DFT results

formula  space group  case  method  remark  result  observed
cubic AlAgCs2Cl6  Fm-3m  -  r2SCAN  -  theoretical density 3.80 g/cm^3; energy relative to competing phases 30 meV per atom; cohesive energy per atom 3.36 eV atom⁻¹  -
monoclinic Sc5S2  C2/c  -  r2SCAN  -  formation energy per atom -1.12 eV atom⁻¹  -
rhombohedral BiPb2NaO6  R3  -  r2SCAN  -  r2SCAN high-frequency relative permittivity 6.58  -
monoclinic MoTa12O33  C2  -  r2SCAN+rVV10  -  volume 13.7 Å^3/atom  -
hexagonal Gd3WO9B  P6_3  -  HSE06  -  calculated electronic band gap 4.82 eV  -
triclinic Al11Mn4  -  (10-1)-oriented surface  r2SCAN  -  WF 4.25 eV  -
CuGaSeS  Cc  temperature: 600, bands: hse06, carriers: electrons, doping: 19  AMSET without the carriers' screening of phonons (r2SCAN's bands fitted to HSE06's, with spin-orbit coupling)  -  AMSET electron drift mobility at T = 600 K 221 cm²/(V s); second-best-axis μ_n at 600 K computed with AMSET 222 cm²/(V s); ratio of POP to total scattering rate for electrons in the pristine crystal at T = 600 K 94 %; polar optical phonon scattering rate of electrons in the pure crystal at 600 K 41.3 per ps; electron drift mobility μ computed using AMSET at a carrier density of 10¹⁹ cm⁻³ and 600 K 146 cm²/(V s); σ (AMSET, n_e = 10¹⁹ cm⁻³, T = 600 K) 235 S/cm  -
tetragonal Ag2SrSiS4  I-42m  -  r2SCAN  -  calculated electronic band gap 1.18 eV  band gap = 2.08 eV (tetragonal)
Ruddlesden-Popper Zr2Ba3S7  I4/mmm  -  r2SCAN+rVV10  -  bulk modulus 67 GPa  -
WC-type zirconium monotelluride  -  -  r2SCAN+rVV10, from the Fermi surface  -  average plasma frequency 1.00 eV  -
tetragonal InZn2AgS4  I-42m  -  r2SCAN  -  formation energy per atom -0.76 eV atom⁻¹  -
orthorhombic Zn3AgLa2  Fmmm  -  r2SCAN, with independent particles  -  extinction coefficient κ of the film at a wavelength of 365 nm 1.89; film n at 365 nm 1.50  -
monoclinic CdMg2Se3  Cc  bands: hse06, direction: fastest, kelvin: 300, field: 100, length: 50, height: 0.8  ensemble Monte Carlo (on r2SCAN's valleys corrected by HSE06, with an input set by hand)  with an input chosen by hand  average electron transit velocity for the first 50 nm traveled in a 100 kV/cm field 2.17 10⁷ cm/s; electron drift mobility in the field direction from Monte Carlo simulation 390 cm²/(V s)  -
orthorhombic GaScO3  Pnma  -  r2SCAN  -  volume 10.0 Å^3/atom  -
monoclinic Bi2Pd3Se2  C2/m  -  Meep, on r2SCAN  -  dense-line contrast of the mask 95.0 %; reticle-induced offset in best focus between two pitches 9.6 nm  -
monoclinic InMgCuTe3  Cm  -  r2SCAN+rVV10  -  largest principal value of the r2SCAN BTE lattice thermal conductivity tensor at 300 K 7.20 W/mK  -